Computed values

* orthorhombic Mg6SbPAs2 (Fmm2, no. 42): PBE0 (remark: doubtful: it includes the strain energy of another functional's geometry) enthalpy of mixing ΔH_mix from the Pm end members Mg3PAs and Mg3SbAs -2.143 meV atom⁻¹